{"formula": "Sc3HfTi2N6", "sg": "C2/m", "xc": "r2SCAN", "real part of the relative permittivity at 633 nm": -1.4, "ε″(633 nm)": 2.0}